PET-OMat-S (machine-learned potential) gives TiNbWN3 (space group Imm2) (remark: without LO-TO splitting) a highest optical phonon frequency at Γ of 601 cm-1.